At the r2SCAN with HSE06's shift level, amorphous Hf70Ta12Zr10La8 oxide (remark: a learned potential made the glass) shows a calculated Tauc gap of 5.11 eV and an index of refraction at 633 nm of 2.114.
At the r2SCAN with HSE06's shift level, amorphous Si62Al20B12P6 oxide (remark: a learned potential made the glass) shows a calculated Tauc gap of 7.35 eV and an index of refraction at 633 nm of 1.488.
At the r2SCAN with HSE06's shift level, amorphous Ge35As34Se31 (remark: a learned potential made the glass; this method failed a lab check: Tauc gap, between like materials) shows a calculated Tauc gap of 0.859 eV.
At the r2SCAN with HSE06's shift level, amorphous Hf$_{21}$Si$_{10}$Ti$_{2.3}$O$_{66.7}$ (remark: a learned potential made the glass) shows a calculated Tauc gap of 4.98 eV and an index of refraction at 633 nm of 1.911.
At the r2SCAN with HSE06's shift level, amorphous Hf50La39Si11 oxynitride with 13% N (remark: a learned potential made the glass) shows a calculated Tauc gap of 4.20 eV and an index of refraction at 633 nm of 2.102.
According to r2SCAN with HSE06's shift, amorphous Ta$_{24.3}$La$_{3.6}$Nb$_{1.8}$O$_{70.4}$ (remark: a learned potential made the glass) has a calculated Tauc gap of 4.65 eV and an index of refraction at 633 nm of 2.109.
At the r2SCAN with HSE06's shift level, amorphous Ta$_{17.4}$Zr$_{13.1}$O$_{69.6}$ (remark: a learned potential made the glass) shows a calculated Tauc gap of 4.73 eV and an index of refraction at 633 nm of 2.164.
At the r2SCAN with HSE06's shift level, amorphous Al53Si35Ca12 oxide (remark: a learned potential made the glass) shows a calculated Tauc gap of 6.25 eV and an index of refraction at 633 nm of 1.600.